First-principles data

1. Y2NiGaGe5 (Amm2): DFT-r2SCAN density of states at the Fermi level 0.36 per eV per atom
2. NiRhBi2 (P-3m1): DFT-r2SCAN density of states at the Fermi level 0.58 per eV per atom
3. Sr₂CaPt₇Al₂ (R3̄m): DFT-r2SCAN density of states at the Fermi level 0.36 per eV per atom
4. SrIrZnSn (R3m): DFT-r2SCAN density of states at the Fermi level 0.25 per eV per atom
5. ScTe (P-6m2): r²SCAN+rVV10 density of states at the Fermi level 0.32 per eV per atom
6. Sr₃YFe₂O₉ (P3̄m1): r²SCAN+U density of states at the Fermi level 0.14 per eV per atom
7. ScHfB₄ (Immm): DFT-r2SCAN density of states at the Fermi level 0.18 per eV per atom
8. Lu2Ni3Si5 (Ibam): DFT-r2SCAN density of states at the Fermi level 0.24 per eV per atom
9. YNi2Al (Pmma): DFT-r2SCAN density of states at the Fermi level 0.52 per eV per atom
10. Y₄Co₃ (R3̄m): DFT-r2SCAN density of states at the Fermi level 0.30 per eV per atom
11. BaCaMgSn₂ (I4̄m2): DFT-r2SCAN density of states at the Fermi level 0.21 per eV per atom
12. HoRu₂SiC (Cmcm): DFT-r2SCAN density of states at the Fermi level 0.44 per eV per atom
13. CaLaMgAg (P4mm): DFT-r2SCAN density of states at the Fermi level 0.72 per eV per atom
14. Ir₃Zn (C2/m): DFT-r2SCAN density of states at the Fermi level 0.69 per eV per atom
15. NbNi₉Cu₂ (P4/mmm): DFT-r2SCAN density of states at the Fermi level 0.73 per eV per atom
16. ZrRhIrSn (I4̄m2): DFT-r2SCAN density of states at the Fermi level 0.19 per eV per atom
17. YNi2Ga2 (I4/mmm): DFT-r2SCAN density of states at the Fermi level 0.54 per eV per atom
18. Ni4CuAl (P-1): DFT-r2SCAN density of states at the Fermi level 0.80 per eV per atom
19. Nb₅Fe₄P₄ (I4/m): DFT-r2SCAN density of states at the Fermi level 0.48 per eV per atom
20. La₅CuGa₄ (P4/mmm): DFT-r2SCAN density of states at the Fermi level 0.77 per eV per atom
21. VCr₃Al (Cm): DFT-r2SCAN density of states at the Fermi level 0.63 per eV per atom
22. MnRh₅Ir₂ (I4/mmm): DFT-r2SCAN density of states at the Fermi level 0.91 per eV per atom
23. Zr₂TiSi₂ (P4/mbm): DFT-r2SCAN density of states at the Fermi level 0.39 per eV per atom
24. Sc₄CoGa (C2/c): DFT-r2SCAN density of states at the Fermi level 0.77 per eV per atom
25. Ta₂GaC (R3m): DFT-r2SCAN density of states at the Fermi level 0.34 per eV per atom
26. Sr3CaAu4 (Im-3m): DFT-r2SCAN density of states at the Fermi level 0.67 per eV per atom
27. Ag₆InAl (P4/mmm): DFT-r2SCAN density of states at the Fermi level 0.28 per eV per atom
28. CoPd₂Te₄ (C2/m): DFT-r2SCAN density of states at the Fermi level 0.58 per eV per atom
29. Cr₂TiSe₄ (C2/m): DFT-r2SCAN density of states at the Fermi level 0.11 per eV per atom
30. HoTc2 (P63/mmc): DFT-r2SCAN density of states at the Fermi level 1.12 per eV per atom
31. LaTiIr (P4/nmm): DFT-r2SCAN density of states at the Fermi level 1.26 per eV per atom
32. Na₂AsS₂ (C2/m): DFT-r2SCAN density of states at the Fermi level 0.054 per eV per atom